Calculated properties

Crystal, Space group, Theory, Volumetric mass density [g/cm³], Decomposition energy (negative if stable) [meV per atom]
Gd2CuMnO6, P2_1/m, r2SCAN+U, 7.81, -13